r2SCAN+rVV10 gives an S atom (in Cl3HSW; bonded to H and W) of the adsorbed product of the step O-WCl4* + H2S → O-WCl3(SH)* + HCl (earlier: WCl5 binds at O-H and loses Cl as HCl) on hydroxylated α-cristobalite SiO₂(101) (single silanols, 4.9 OH/nm²) (0.61 nm⁻² coverage) (remark: the product may have lower forms) a bond length d(S-H) of 1.35 Å, a bond length d(S-W) of 2.28 Å and a perpendicular height above the outermost heavy atom of the adsorbate-free substrate of 2.5 Å.